Al1 Ga3 O12 Zn6 (Pm, monoclinic) | SevenNet-l3i5 (machine-learned potential) | volume: 11.4 Å³/atom